formula; case; method; remark; result
non-crystalline In–Ga–Zn oxide with [In]:[Ga]:[Zn] = 3:2:1; metal atom (of those within 4 Å) whose 1s level changes most at an O vacancy (charge +2); LAK ΔSCF on r2SCAN geometries; "not checked against measurements; a learned potential made the glass; without the cell's charged background, about 0.2 eV higher per unit of positive charge; some sites include a lasting rearrangement of the glass"; "Ga 2p XPS binding-energy shift from the element's average in the defect-free film (mean over 9 Ga-occupied sites) 0.33 eV; Ga 2p BE shift vs. the defect-free film's Ga mean (lowest of 9 Ga sites) -0.69 eV; Ga 2p BE shift vs. the defect-free film's Ga mean (highest of 9 sites occupied by Ga) 0.86 eV"
indium gallium oxide (amorphous, 1 In per 2 Ga); "Ga atom (with a share of the trapped electrons; neighbours O at 1.87, 1.97 and 2.11 Å; nearest metal In at 2.64 Å; 1.78 Å from the defect) at an O vacancy (charge 0; the missing O was bonded to 2 In and 1 Ga; nearest metals In at 1.6 Å, Ga at 1.8 Å, In at 2.7 Å, Ga at 3.0 Å and Ga at 3.3 Å)"; r2SCAN ΔSCF; "not checked against measurements; a learned potential made the glass"; Ga 2p binding energy relative to the average for gallium in the defect-free film -0.13 eV
monoclinic gallium(III) oxide; O self-interstitial neighboring Ti substituting for Ga, charge +1, on the Ga site with 6 O at 1.94 to 2.07 Å and the O site with 3 Ga at 1.84 to 1.94 Å, atom: Ga with 5 O at 1.81 to 2.08 Å, 2.1 Å from the defect; HSE06 ΔSCF on r2SCAN geometries; such values missed their lab check, which had only other elements; "Ga 2p core-level shift relative to the same site in the perfect crystal 0.86 eV; Ga 2p core-level binding energy shift relative to the average over Ga sites in the perfect crystal 0.90 eV"
gallium zinc oxide (amorphous, 2 Ga per 1 Zn); "Ga atom (neighbours O at 1.81, 1.82, 1.89 and 2.05 Å; nearest metal Zn at 2.81 Å; 2.94 Å from the defect) at an O vacancy (charge +2; the missing O was bonded to 2 Ga and 1 Zn; nearest metals Zn at 2.4 Å, Ga at 2.5 Å, Ga at 2.8 Å, Ga at 2.9 Å and Zn at 3.3 Å)"; LAK ΔSCF on r2SCAN geometries; "not checked against measurements; a learned potential made the glass; without the cell's charged background, about 0.2 eV higher per unit of positive charge"; Ga 2p binding energy relative to the average for gallium in the defect-free film 0.51 eV
gallium(III) phosphide (GaP); Os substituting for Ga, charge +1, atom: Ga with 4 P at 2.35 to 2.41 Å, 3.9 Å from the defect; PBEsol ΔSCF on r2SCAN geometries; "such values missed their lab check, which had only other elements; one k-point can split like atoms by about 0.3 eV"; ΔEB(Ga 2p) relative to the perfect crystal 0.18 eV
amorphous InGaZnO₄; "Ga atom (neighbours O at 1.88, 1.92, 1.97 and 2.05 Å; H at 1.63 Å; nearest metal Zn at 2.97 Å; 1.63 Å from the defect) at an O vacancy with one H 4.1 Å away (charge -1; as H on metal; the missing O was bonded to 2 Ga and 1 Zn; the metals nearest to the vacant site are In at 2.0 Å, In at 2.1 Å, In at 2.4 Å, Ga at 2.8 Å and Ga at 3.5 Å)"; LAK ΔSCF on r2SCAN geometries; "not checked against measurements; a learned potential made the glass; it may ionize in a larger cell; metals trap two of the electrons, and in HSE06 such forms are almost never as stable as charge +1; without the cell's charged background, about 0.2 eV higher per unit of positive charge"; Ga 2p binding energy relative to the average for gallium in the defect-free film -0.48 eV
gallium zinc oxide (amorphous, 1 Ga per 1 Zn); metal atom (of those within 4 Å) whose 1s level changes most at an O vacancy (charge +2); LAK ΔSCF on r2SCAN geometries; "not checked against measurements; a learned potential made the glass; without the cell's charged background, about 0.2 eV higher per unit of positive charge; some sites include a lasting rearrangement of the glass"; "Ga 2p XPS binding-energy shift from the element's average in the defect-free film (mean over 9 Ga-occupied sites) 0.81 eV; Ga 2p BE shift vs. the defect-free film's Ga mean (lowest of 9 Ga sites) 0.43 eV; Ga 2p BE shift vs. the defect-free film's Ga mean (highest of 9 sites occupied by Ga) 1.14 eV"
amorphous In-Ga oxide (In:Ga = 1:5); "Ga atom (neighbours O at 1.85, 1.89 and 1.93 Å; H at 1.55 Å; nearest metal Ga at 3.06 Å; 1.55 Å from the defect) at interstitial H (charge -1; as H on metal; nearest metals Ga at 1.6 Å, Ga at 2.9 Å, In at 3.4 Å, In at 3.4 Å and Ga at 3.5 Å)"; r2SCAN ΔSCF; "not checked against measurements; a learned potential made the glass; usually not the lowest form at this charge; without the cell's charged background, about 0.2 eV higher per unit of positive charge"; Ga 2p binding energy relative to the average for gallium in the defect-free film -0.29 eV